Calculated properties

C4HfNb2V (No. 139) by rev-vdW-DF2 → DOS within ~0.2 eV of E_F 0.395 states/eV per atom
rock-salt ThC (Fm-3m), (001) surface, 5.3 Å film by HSE06 → DOS within ~0.2 eV of E_F 0.176 states/eV per atom